initially bare TiN(100), with N replaced by O at 5.6 per nm², recoil ejection of Ti from the surface, 0 K, 0.71 nm² cell, one trajectory: Ti kicked outward along the normal with 7.839 eV, 3 Ti-N and 2 Ti-O bonds to the surface, 0.27 Å below the topmost atom by r2SCAN molecular dynamics => mag. moment on the Ti (atomic spheres, 109.36 fs) 2.46 Bohr magnetons, mag. moment on the Ti (atomic spheres, 137.43 fs) 2.50 Bohr magnetons, mag. moment on the Ti (atomic spheres, 171.11 fs) 2.52 Bohr magnetons